Q: What does PET-OMat-S+D3(BJ) (machine-learned potential) give for monoclinic HfSeS [No. 10]?
A: The excess enthalpy over a mechanical mixture of P-3m1 HfS2 and P-3m1 HfSe2 is 4.019 meV/atom.